Simulation summary

| Compound | Symmetry | Case | Theory | Remark | Result |
|---|---|---|---|---|---|
| quartz (SiO2) | #154 | Tc_Si center, total spin moment of 1 μB in the +2 charge state and 2 μB in the +1 charge state | r2SCAN | such barriers missed their lab check, and real ones can be far lower | E_b,p (classical, CC diagram, q = +1 before capture) 0.21 eV |
| HfO2 | Pca21 | F on O's site next to Y on Hf's site, in its lowest form at each charge | HSE06 | not checked against measurements | lowest principal value of the force dipole tensor at defect charge q = 0 (positive when it dilates the crystal) 6.3 eV; P_2 (q = 0), elastic dipole tensor eigenvalue with P_1 ≤ P_2 ≤ P_3 (positive for expansion) 8.7 eV; largest eigenvalue of the defect force-dipole tensor at charge 0 (positive when the defect expands the lattice) 12.7 eV |
| hydroxylated bixbyite In2O3(111), with 3.4 bridging OH per nm² | - | surface O atom (bonded to H and In, and to Mg of the adsorbate; 0.7 Å above the adsorbate-free surface's top heavy atom) beside the adsorbed product of the step O-H* + MgCp2 → O-Mg(C5H5)* + CpH, coverage 0.56 per nm² | HSE06 ΔSCF on r²SCAN+rVV10 geometries | its lab check passed, but had no case like this; the product may have lower forms | O 1s BE (vs. E_vac of the adsorbate-free surface, one-point calibration to experiment) 535.77 eV; ΔE_B(O 1s) relative to the substrate line 1.94 eV |
| the reaction HCOOH* → COOH* + H* on Ru(0001) precovered with 1.3 hfac per nm² | - | 1.59 nm² cell, hfac: hexafluoroacetylacetonate | optB88-vdW//rev-vdW-DF2 | the same calculation in rev-vdW-DF2 missed its lab check on clean surfaces' barriers; any barrier to entering the layer is left out | E_TS − E(gas-phase reactant) -0.66 eV |
| C-type Y2O3 | - | Sb_Y center, on Y bonded to 6 O at 2.28 Å on average, magnetization 1 μB per cell at charge +1 and 0 μB per cell at charge 0 | HSE06 | one charge is never the lowest (negative U); such barriers missed their lab check, and real ones can be far lower | classical electron-capture energy barrier from the crossing of the configuration-coordinate curves, initial charge +1 0.62 eV; ΔE_b for e⁻ capture (Marcus), initial charge state +1 0.48 eV |
| wurtzite AlN | #186 | nearest-neighbor Li_Al–H_i pair, +1 charge state, spin-1, near-Cs symmetry | HSE06 | the ground state is unsure | total spin population on the Al atoms 0.00 electrons; total spin population on the H atoms 0.01 electrons; total spin population on the Li atoms 0.09 electrons; total spin population on the N atoms 1.90 electrons |
| uncovered (111) face of rhodium | - | gain peak (mostly the C-O stretch of O bonded to C and Rh) in the infrared difference spectrum (after less before, reacting groups only, field normal to the surface, 20 cm-1 line width) of the step CoCp(CO)2 → Co(C5H5)(CO)* + CO*, supercell cross-section 1.0 nm² | r²SCAN+rVV10 | such values missed their lab check in r2SCAN+rVV10; the product may have lower forms | harmonic wavenumber 1485 1/cm |
| bare Ir(111) | - | band of the rock of CH3 bonded to N (the 2nd highest in wavenumber of 4 such; one mode per cell) at the reacting site after the step Hf(NMe2)4 → Hf(NMe2)3* + NMe2*, 1.0 nm² cell | r²SCAN+rVV10 | not checked against measurements; the product may have lower forms | surface-normal component of the infrared intensity per cell 0.4 km/mol |
| Pb adatom on Mo(110) | - | - | r²SCAN+rVV10 | this method missed its lab check on barriers | lowest-barrier direction's hop activation energy 0.312 eV |
| single Ti-for-Si substitution 0.7 Å deep in the Si/Ti-terminated TiSi(210) slab | - | a > c > b | r²SCAN+rVV10 on rescaled rev-vdW-DF2 geometries | the same calculation in rev-vdW-DF2 missed its lab check on pure metals | E_f(Ti_Si) with respect to solid Ti and Si 2.65 eV; segregation energy E_seg with respect to the same type of site at a depth of 5.0 Å (negative if this site is favoured) -0.21 eV |
| baddeleyite (ZrO2) | - | nearest-neighbor C_O–Hf_Zr pair, charge +3, spin 1/2, on the O site with 3 Zr at a mean 2.09 Å, about C1 symmetry, nucleus: Zr with 6 O at 2.06 to 2.21 Å and 1 C at 2.33 Å, 2.33 Å from the atom with the most spin | DD-PBE0 on HSE06 geometries | the isotropic part is numerically unsure by about 3 MHz; the isotropic part lacks core polarization | ⁹¹Zr isotropic hyperfine coupling constant 0.70 MHz |
| the reaction Mo(C6H6)2* → Mo(C6H6)* + C6H6* on Mo/N-terminated β-Mo2N(001) | - | - | harmonic transition-state theory on optB88-vdW//rev-vdW-DF2 | the same calculation in rev-vdW-DF2 missed its lab check on barriers; an adsorbed state has a lower form, perhaps behind a barrier; the path may rise further; a lower path, on which other bonds change too, may exist; only an estimate, as no saddle converged | decadic logarithm of the forward rate coefficient in s⁻¹ at 200 °C 0.8; decadic logarithm of the forward rate coefficient in s⁻¹ at 300 °C 2.9; decadic logarithm of the forward rate coefficient in s⁻¹ at 400 °C 4.4 |